r²SCAN+rVV10+SOC gives Si substituting for Ge in TiRuFeGe (F-43m) (1 in 8) a substitution energy of -0.8 eV.

MS-B86bl predicts that a Sc-for-Sr substitution (Sc_Sr) (7-fold site) in Sr₄HgPb₂ (R3̄m) (substitution level 1/16) (remark: doubtful: it includes the strain energy of another functional's geometry) has a substitution energy of 1.1 eV.